Calculated properties

- TcOs2 (P63/mmc): DFT (r2SCAN) formation energy per atom -0.06 eV atom⁻¹
- Rh3InPbSe2 (R-3m): DFT (r2SCAN) formation energy per atom -0.47 eV atom⁻¹
- half-Heusler ZrPdBi: DFT (r2SCAN) formation energy per atom -0.48 eV atom⁻¹
- Ca3Ga2Ti3O12 (Ia-3d): DFT (r2SCAN) formation energy per atom -3.08 eV atom⁻¹
- Be4TeO7 (F-43m): hybrid DFT (HSE06) formation energy per atom -2.24 eV atom⁻¹
- LuMn3BeSi (P-6m2): DFT (r2SCAN) formation energy per atom -0.28 eV atom⁻¹
- ordered Rb0.5Na0.5Br3 (P2/m): DFT (r2SCAN) formation energy per atom -0.97 eV atom⁻¹
- Tl2(OH)Br (P21/m): r2SCAN+rVV10 formation energy per atom -0.90 eV atom⁻¹
- RhH2 (P63mc): DFT (r2SCAN) formation energy per atom 0.03 eV atom⁻¹
- CuInGe2P4 (Pc): DFT (r2SCAN) formation energy per atom -0.19 eV atom⁻¹
- ClO3F (R3m): r2SCAN+rVV10 formation energy per atom -0.19 eV atom⁻¹
- RbSbO3 (Pm-3m): hybrid DFT (HSE06) formation energy per atom -1.38 eV atom⁻¹
- Cs2HfO3 (Cmcm): DFT (r2SCAN) formation energy per atom -2.70 eV atom⁻¹
- K2PdPt2Se4 (Fmmm): r2SCAN+rVV10 formation energy per atom -0.75 eV atom⁻¹
- Ag2ZnP2O7 (P42/mnm): DFT (r2SCAN) formation energy per atom -1.75 eV atom⁻¹
- SiB3N3H4 (Cm): r2SCAN+rVV10 formation energy per atom -0.75 eV atom⁻¹
- Ca2RhPdH6 (Fm-3m): DFT (r2SCAN) formation energy per atom -0.64 eV atom⁻¹
- ScPtBe (Cmcm): DFT (r2SCAN) formation energy per atom -0.92 eV atom⁻¹
- PdZr2Se2S4 (R-3m): r2SCAN+rVV10 formation energy per atom -1.29 eV atom⁻¹
- BiSbCl2 (C2/m): r2SCAN+D4 formation energy per atom -0.76 eV atom⁻¹
- Li2TiHg3 (P4/mmm): DFT (r2SCAN) formation energy per atom -0.26 eV atom⁻¹
- W2NiB2 (Immm): DFT (r2SCAN) formation energy per atom -0.46 eV atom⁻¹
- LuPtZn (Pnma): r2SCAN+rVV10 formation energy per atom -1.03 eV atom⁻¹
- KZnPS4 (I-4): r2SCAN+rVV10 formation energy per atom -0.81 eV atom⁻¹